Calculated properties

Q: What does WC give for TiV$_2$Cr (P4/mmm, no. 123)?
A: The calculated band gap is 0.0 eV.

Q: What does HSE06 give for Pb$_2$SnSeTe$_2$ (Imm2, no. 44)?
A: The calculated band gap is 0.5 eV.

Task: estimate the LDA result for K$_2$TlAsCl$_6$ (R3, no. 146) (+1.6% (11$\bar{2}$0) biaxial strain, out-of-plane dimension fixed) (remark: doubtful: the cells may differ in a second way, such as a distortion that only some of them made, so their differences needn't come from the stated change).
Answer: calculated band gap 2.4 eV

Task: estimate the AM05 result for CsLuS$_2$ (P6$_3$/mmc, no. 194).
Answer: calculated band gap 2.0 eV

Q: What does BLYP give for D019 Fe$_3$Sn (+1% strain applied along the [1$\bar{1}$00] axis)?
A: The calculated band gap is 0.0 eV.

Q: What does r²SCAN give for Ga$_4$BP$_5$ (I$\bar{4}$, no. 82)?
A: The calculated band gap is 1.7 eV.

Task: estimate the DD-PBE0 result for ScRbO$_2$ (R$\bar{3}$m, no. 166).
Answer: calculated band gap 3.0 eV

Q: What does GLLB-SC give for SnS$_2$ (Fd$\bar{3}$m, no. 227) (-1.2% strain applied along the [001] axis)?
A: The calculated band gap is 2.4 eV.
Experiment gives unstrained SnS2 (CdI2 type, P-3m1) a band gap of 2.22 eV (single crystal, 300 K, indirect, allowed transitions, optical absorption).

Task: estimate the LC-ωPBE result for Be$_3$Hg$_2$ZnSe$_6$ (P3m1, no. 156) (in the unit cell of Be$_3$Hg$_2$ZnS$_6$).
Answer: calculated band gap 5.8 eV

Task: estimate the PBEsol result for Ta$_2$Zr$_2$VN$_5$ (P$\bar{6}$m2, no. 187).
Answer: calculated band gap 0.0 eV

Task: estimate the RS-DDH result for Rb$_3$Ag$_2$AuCl$_6$ (C2/m, no. 12).
Answer: calculated band gap 7.1 eV

Q: What does r²SCAN give for In$_7$AlN$_4$P$_4$ (P3m1, no. 156)?
A: The calculated band gap is 0.0 eV.